Simulation summary

Q: What does WC give for TlGaO2 (Fd-3m, No. 227) (at a pressure of 5 GPa)?
A: The computed E_g (direct) is 2.210 eV.

Task: estimate the DFT-HSE06 result for SiGe (R3m, No. 160).
Answer: computed E_g (direct) 1.501 eV

Q: What does WC give for Sc5Al3N8 (R-3m, No. 166)?
A: The computed E_g (direct) is 1.480 eV.

Q: What does DFT-PBEsol give for K2LaScTe4 (C2/m, No. 12) (fixed K2LaYTe4 cell)?
A: The computed E_g (direct) is 1.235 eV.